First-principles data

When Ba₃Sc₃Ge₂SbO₁₄ (#150) is calculated with HSE06 hybrid DFT, the theoretical band gap is 5.25 eV. We ran r2SCAN+SOC on ordered Rb₀.₅K₁.₅NaP (#156) and found that its theoretical band gap is 0.74 eV. When Cd₂Zn₄SeS₅ (#1) (uniaxial [001] strain of +2%) is calculated with HLE16, the theoretical band gap is 2.92 eV. When dhcp Pd (uniaxial [112̄0] strain of +0.8%) is calculated with HSE12s, the theoretical band gap is 0.00 eV. Measurements on unstrained Pd (phase not stated) find a band gap of 0 eV (a metal, no gap).